DFT results

When BiAsSe2Te (space group R3m, No. 160) (lattice parameters set to BiSbSe2Te values) is calculated with GW (G0W0 from PBEsol), the computed energy band gap is 0.55 eV.